Simulation summary

Compound, Space group, System, Theory, Result
MgTa2O6, "Pc, No. 7", -, r2SCAN+U, "4-phonon to total scattering rate ratio τ_4ph⁻¹/τ_tot⁻¹ for heat-carrying modes (phonon BTE, r2SCAN+U, 300 K) 5.5 %"
LaMoO3, Pnma, temperature: 300, r2SCAN+U, "4-phonon to total scattering rate ratio τ_4ph⁻¹/τ_tot⁻¹ for heat-carrying modes (phonon BTE, r2SCAN+U, 300 K) 8.0 %; MFP above which phonons contribute half of κL at 300 K from the Boltzmann transport equation with r²SCAN+U 46.5 nm"